* Tl2Ca2O5 (Cmc21): r2SCAN meta-GGA Tl–O nearest-neighbor distance 2.09 Å, Ca–O nearest-neighbor distance 2.25 Å
* CsHSO4 (P21/m, No. 11): r2SCAN meta-GGA H–O nearest-neighbor distance 1.20 Å, S–O nearest-neighbor distance 1.44 Å, Cs–O nearest-neighbor distance 3.13 Å